Computed values

When Zr incorporated on the Al sublattice in wurtzite AlN [P6_3mc] (charge 0, spin 1/2, about Cs symmetry, nucleus: Al with 4 N at 1.87 to 1.92 Å, 2.95 Å from the atom with the most spin, mean of 2 alike) is calculated with r²SCAN on HSE06 geometries, the e²qQ/h of ²⁷Al is -3.96 MHz and the net spin within the atom's Voronoi cell is 0.018 electrons.
When Zn on Al's site next to Zr on Al's site in α-Al2O3 [R-3c] (charge +1, spin 1/2, about C1 symmetry, nucleus: Al with 6 O at 1.85 to 2.02 Å, 2.02 Å from the atom with the most spin) is calculated with r²SCAN on HSE06 geometries, the e²qQ/h of ²⁷Al is 3.51 MHz and the net spin within the atom's Voronoi cell is -0.004 electrons.